Compound  System  Functional  Remark  Result
amorphous HfO2 film surface with an areal OH density of 6.7/nm²  reaction Hf(NMe2)4 → HfC8H24N4(H)* (in which the surface's O-H bond parts, with what it took from the surface in brackets; Hf(NMe2)4 = tetrakis(dimethylamido)hafnium) at a full inhibitor layer of trichloro(propyl)silane (bound by Si(nPr)Cl3 + H* → SiC3H7Cl2* + HCl; 2.5 per nm²), less one molecule per cell,, lateral cell area 1.19 nm², under 10 Pa of gas  transition-state theory on optB88-vdW//r2SCAN+rVV10  not checked against measurements; one patch of a glass that a learned potential made; with estimated vibrations  base-10 logarithm of the unimolecular rate constant from the adsorbed state in s⁻¹ at 250 °C 10.9
amorphous SiO2 film surface with an areal OH density of 4.1/nm²  reaction [C5H9O2]* + Hf(NMe2)4 → NMe2* + [C5H9O2]Hf(NMe2)3 (Hf(NMe2)4 = tetrakis(dimethylamido)hafnium) at a full inhibitor layer of pivalic acid (bound by tBuCOOH + OH* → C5H9O2* + H2O; 2.8 per nm²), lateral cell area 1.45 nm², under 10 Pa of gas  transition-state theory on HSE06-D3(BJ)//r2SCAN+rVV10  not checked against measurements; an unconfirmed saddle; one patch of a glass that a learned potential made; the slab has a lower form; with estimated vibrations  base-10 logarithm of the unimolecular rate constant from the adsorbed state in s⁻¹ at 250 °C -10.8
amorphous Si3N4 with 4.3 NH2 and 4.3 NH per nm²  reaction [CHO2]* + Ru(EtCp)2 → EtCp* + [CHO2]Ru(EtCp) (Ru(EtCp)2 = bis(ethylcyclopentadienyl)ruthenium) at a full inhibitor layer of HCOOH (bound by HCOOH + NH2* → CHO2* + NH3; 4.3 per nm²), less one molecule per cell,, 1.16 nm² cell, gas at 10 Pa  transition-state theory on HSE06-D3(BJ)//r2SCAN+rVV10  not checked against measurements; a higher saddle may lie on the way; crowded by its periodic images; from a constrained structure, not a true saddle; its edge-sharing tetrahedra may be unusually reactive; one patch of a glass that a learned potential made; the slab has a lower form; with estimated vibrations  base-10 logarithm of the unimolecular rate constant from the adsorbed state in s⁻¹ at 250 °C -29.1
clean ruthenium (0001) surface  reaction Ru(cymene)(chd) → Ru(cymene)* + chd* (Ru(cymene)(chd) = (1,3-cyclohexadiene)(p-cymene)ruthenium) at a full inhibitor layer of acetic acid (bound by AcOH → C2H3O2* + ½ H2; 7.6 per nm²), lateral cell area 1.57 nm², under 10 Pa of gas  transition-state theory on rev-vdW-DF2//r2SCAN+rVV10  not checked against measurements; a surface atom is drawn up, over an unknown barrier; from a constrained structure, not a true saddle; the inhibitors move aside, over an unknown barrier; with estimated vibrations  base-10 logarithm of the unimolecular rate constant from the adsorbed state in s⁻¹ at 250 °C -54.0
amorphous Al2O3 film surface with an areal OH density of 7.2/nm²  reaction Hf(MeCp)2Me(OMe) → Hf(MeCp)2(OMe)* + Me* (Hf(MeCp)2Me(OMe) = methoxo(methyl)bis(methylcyclopentadienyl)hafnium), lateral cell area 2.22 nm², under 10 Pa of gas  transition-state theory on HSE06-D3(BJ)//r2SCAN+rVV10  r2SCAN+rVV10 missed its lab check on sticking probabilities; includes a rearrangement of the surface; one patch of a glass that a learned potential made; the slab has a lower form; with estimated vibrations  base-10 logarithm of the unimolecular rate constant from the adsorbed state in s⁻¹ at 250 °C 3.3
bare W(110)  reaction [C2H3O2]* + MoF6 → F* + [C2H3O2]MoF5* at a full inhibitor layer of acetic acid (bound by AcOH → C2H3O2* + ½ H2; 7.4 per nm²), less one molecule per cell,, 1.48 nm² cell, gas at 10 Pa  transition-state theory on optB88-vdW//r2SCAN+rVV10  not checked against measurements; each molecule is taken to wait as the bound ion; from a constrained structure, not a true saddle; its electronic state is in doubt; the adsorbed precursor is ionized, so this holds only at about one per cell; with estimated vibrations  base-10 logarithm of the unimolecular rate constant from the adsorbed state in s⁻¹ at 400 °C -11.2